When bcc iron (+1.5% uniaxial strain along [110]) is calculated with GGA-PBEsol, the net spin moment is 2.15 μB/atom. As measured, unstrained Fe (Im-3m) has a saturation moment per atom of 2.2 μB (bulk).

When orthorhombic LaNi2VO7 [No. 59] is calculated with PBE+U, the net spin moment is 0.00 μB/atom.

We ran GGA-PBEsol on rhombohedral La2MnFeO6 [No. 148] (+2% uniaxial strain along [0001]) (remark: not the ground state) and found that its net spin moment is 0.10 μB/atom.

We ran GGA-PBEsol on a sheet of Ge2MoCrTe6 and found that its net spin moment is 0.58 μB/atom.